Simulation summary

* amorphous HfO2 with 6.7 OH per nm², tetrakis(dimethylamido)hafnium adsorbed on a full inhibitor layer of p-toluidine (bound by toluidine + OH* → C7H8N* + H2O; 4.2 per nm²), less one molecule per cell,, 1.19 nm² cell: transition-state theory on ωB97M-V//r2SCAN+rVV10 (remark: not checked against measurements; one patch of a glass that a learned potential made; with estimated vibrations) Arrhenius activation energy for molecular desorption (250 °C) 1.01 eV, log10 of the molecular desorption rate constant in s⁻¹ at 150 °C 7.1, log10 of the molecular desorption rate constant in s⁻¹ at 250 °C 9.4, log10 of the molecular desorption rate constant in s⁻¹ at 350 °C 10.9